First-principles data

HSE predicts that S<sub>2</sub>Zr (C2/m) has a calculated band gap E<sub>g</sub> of 1.80 eV. In the lab, S2Zr (phase not stated) shows a band gap of 1.68 eV (single crystal, 298 K, indirect, E perpendicular to c, optical transmission).
HSE predicts that MgZnSi2N4 (I-4) has a calculated band gap E<sub>g</sub> of 4.62 eV.
HSE predicts that As<sub>4</sub>S<sub>8</sub>Si (F-43m) (1 GPa) has a calculated band gap E<sub>g</sub> of 1.61 eV.
HSE gives Li4Cu (I4/mmm) a calculated band gap E<sub>g</sub> of 0.00 eV.
optB88-vdW gives PtS<sub>2</sub>SnTe<sub>2</sub> (P2/m) (under uniaxial strain of -1.2% in the [100] direction) a calculated band gap E<sub>g</sub> of 0.00 eV.
LAK predicts that AsBi<sub>2</sub>In<sub>4</sub>P (I-4) has a calculated band gap E<sub>g</sub> of 0.00 eV.
mTASK predicts that Na<sub>2</sub>Pb<sub>2</sub>S<sub>3</sub> (C2/m) (under uniaxial strain of +1.5% in the [001] direction) has a calculated band gap E<sub>g</sub> of 2.98 eV.
r²SCAN gives Ca2AuGa3 (Cm) (-0.8% uniaxial strain along [001]) a calculated band gap E<sub>g</sub> of 0.00 eV.
HSE gives GaMg (Cmcm) a calculated band gap E<sub>g</sub> of 0.00 eV.
TASK predicts that C<sub>6</sub>N<sub>6</sub>Na<sub>2</sub>RuZn (Fm-3m) has a calculated band gap E<sub>g</sub> of 5.53 eV.
WC gives Ca<sub>2</sub>HfN<sub>4</sub>Nb (P2/m) a calculated band gap E<sub>g</sub> of 0.00 eV.
r²SCAN predicts that I<sub>3</sub>Li<sub>7</sub>O<sub>2</sub> (I4/mmm) has a calculated band gap E<sub>g</sub> of 4.79 eV.